DFT results

* ordered Sn0.25Ge0.75 [P-4m2]: LAK calculated bandgap energy 0.00 eV
* Ca6Se5 [C2/m]: HSE06 formation energy per atom -1.97 eV atom⁻¹
* Y4GaSi3 [Cm]: r2SCAN V/N 22.3 Å^3/atom
* Mg3Ca [Pm-3m], on the lattice of Mg3Y: PET-OMat-S (machine-learned potential) (remark: without LO-TO splitting) highest-frequency Γ mode without LO–TO splitting 243 cm⁻¹
* ordered GaP0.6As0.4 [I-4m2]: PET-OMat-S (machine-learned potential) formation energy per atom -0.38 eV atom⁻¹
* YTi2 [R-3m]: HISS+SOC calculated bandgap energy 0.00 eV
* Y3LuZn2In2 [P-4m2]: PBEsol polycrystalline P-wave velocity 4.030 km s⁻¹, isotropic aggregate V_S 2.229 km s⁻¹, Debye temperature Θ_D from the average sound velocity 258.4 K
* Ga6N2P3As [P3m1]: r2SCAN V/N 17.5 Å^3/atom